DFT results

formula  space group  method  mean C-site bond distance (CN = 13) [Å]
Ru₂CSi  P2₁  PBEsol  2.659